Calculated properties

Task: estimate the r²SCAN+rVV10 result for CdSiAs2 (110) [I-42d]/Pb2ZrTiO6 (100) [I4mm] [perovskite (110)].
Answer: shortest nearest-neighbour distance across the interface 1.63 angstrom

Task: estimate the a dielectric-dependent hybrid + spin-orbit coupling result for β-AlGaO3/β-Al1.25In0.25Ga0.5O3 on β-Ga2O3(−201) (remark: this method failed a lab check: barrier for holes).
Answer: hole barrier from β-AlGaO3 into β-Al1.25In0.25Ga0.5O3 -0.066 eV